Task: estimate the GGA-PBEsol result for a neutral Mo vacancy in TiMo2Pt (P42/mmc) (32-atom cell).
Answer: density of states N(E) averaged over approximately E_F ± 0.4 eV 1.085 states/eV per atom

Q: What does r²SCAN give for tetragonal Sc2MgGe2 (P4/mbm)?
A: The formation energy is -0.8 eV atom⁻¹.